Formula & System & Theory & Remark & Shortest Rh-Zn distance (adsorbate Rh, surface Zn) [Å] & Shortest Cl-Zn distance (adsorbate Cl, surface Zn) [Å] & r(Rh–Cl) within the adsorbate [Å] & r(Rh–P) within the adsorbate [Å] & Longest fluorine-phosphorus bond length in the adsorbate [Å] \\
\hline
RhCl(PF3)2 on Zn-precovered Rh(111) (15.9 Zn/nm²) & 1.57 nm² surface supercell & rev-vdW-DF2 & it may split as it lands & 2.53 & 2.32 & 2.60 & 2.19 & 1.60 \\